formula, space group, system, functional, remark, lowest stable charge state [e]
Mg3CdTe4, P-43m, "Pb on Mg's site, an ordered alloy", r²SCAN+rVV10 with HSE06 band edges, a further charge may be stable, 0.00